DFT results

crystal & symmetry & system & theory & minimum optical phonon frequency ω_min at the Γ point (imaginary modes negative) [1/cm] \\
\hline
W3Hf2 & #166 & - & DFT (PBEsol) & 124.4 \\
Pd2PtSc & #123 & - & DFT (PBEsol) & 130.2 \\
cubic zirconium(IV) nitride & - & +1% biaxial strain in the (001) plane & Hartree-Fock & 81.06 \\
AlTi2W & #131 & - & DFT (PBEsol) & 58.87 \\